{"formula": "Ru substituting for Cu at the Σ5 (310)[001] symmetric tilt grain boundary in θ-CuAl2", "case": "areal solute density 1.1 atoms/nm²", "xc": "DFT (r2SCAN)", "remark": "may include another fault beside the boundary; the solute's site lies off the boundary plane", "shortest Ru-Al distance [Å]": 2.39, "shortest Ru-Cu distance [Å]": 2.44, "Bader charge of the Ru solute [e]": -4.24, "expansion normal to the boundary, relative to the clean one [Å]": 0.02}